Calculated properties

formula & system & theory & remark & result \\
\hline
Y-O bond breaking by HF(aq) in Y$_2$O$_3$ modeled as an YF$_2$(H$_2$O)-OY(OH)$_2$(H$_2$O) cluster & 3 addl. explicit H2O, 1 M etchant, alt. path (not lowest found), ligand association at the metal first & ωB97M-V/C-PCM//B3LYP-D4 & this method missed its lab check; the metal has fewer neighbors than in many solids, so may react far more easily than its film; the metal may hold too few waters; ωB97M-V's barriers on metals are below measured ones; forms with a further bridge, which can be much lower, were left out & Gibbs energy of activation at 25 °C taken as the largest increase from the reactants or any preceding minimum 79.8 kJ mol⁻¹ \\
formation of RhH(Me-amd)(SiH$_3$)(CO) from Rh(Me-amd)(CO) and SiH$_4$ by gas-phase oxidative addition & Me-amd: N,N'-dimethylacetamidinate & ωB97X-D3(BJ) & the bond is only partly broken in the product & d(Si–H) of the broken bond in the product 1.93 angstrom; Mayer bond order of the broken Si-H bond in the product 0.29; new Rh–Si bond length in the product 2.29 angstrom; Mayer bond order between the newly bonded Rh and Si atoms in the product 0.92; new Rh–H bond length in the product 1.58 angstrom; Mayer bond order between the newly bonded Rh and H atoms in the product 0.68 \\